Calculated properties

[r²SCAN+rVV10] Pb₂BiF₄ (space group R3m): atomic volume = 20.2 Å³/atom
[r²SCAN+rVV10] RbO₂H (space group Cmc2₁): crystal density = 3.25 g/cc, E_compound − E_competing phases = 197 meV atom⁻¹, cohesive energy of the solid = 3.18 eV per atom
[DFT-r2SCAN] holmium manganite (HoMnO₃) (space group Pnma): crystal density = 7.99 g/cc, E_compound − E_competing phases = 10 meV atom⁻¹
[r²SCAN+rVV10 with independent particles and HSE06's gap, where absorption reaches 1 per μm] CsInBr₃ (space group Fm3̄m), gap: HSE06, wavelength: 589, thickness: 500 (remark: by direct transitions alone, 0.75 eV above the indirect gap): photon energy at which the absorption coefficient reaches 1 μm⁻¹ = 1.82 eV
[DFT-r2SCAN] YAgBi2 (space group P4/nmm): crystal density = 9.65 g/cc, E_compound − E_competing phases = 52 meV atom⁻¹, cohesive energy of the solid = 3.40 eV per atom, electronic density of states at the Fermi level N(EF) = 0.38 per eV per atom
[r²SCAN+rVV10] KYSe2 (space group R-3m): magnetic moment = 0.00 Bohr magnetons per atom
[r²SCAN+rVV10] NaLuOsH6 (space group F-43m): atomic volume = 9.1 Å³/atom
[r²SCAN+rVV10] Li₂RhIr (space group Pnma): computed band gap = 0.00 eV
[r²SCAN+rVV10] Rb2MgGeCl6 (space group Amm2): enthalpy of formation = -1.90 eV per atom
[r²SCAN+rVV10] BSCl (space group P2₁/c): computed band gap = 4.00 eV
[DFT-PBEsol] SrYS2 (space group R-3m), wavelength: 633, thickness: 10: a* (CIE 1976 L*a*b*) = 42, color coordinate b* = -1, chroma √(a*² + b*²) = 42, total solar absorptance of a smooth, flat surface = 49 %, light transmittance τv of a layer of thickness 10 nm under daylight illumination = 90 %, width of the energy window where the principal components of Re ε differ in sign = 0.00 eV
[DFT-HSE06] Ba₆P₂NCl₃ (space group C2/m): computed band gap = 1.79 eV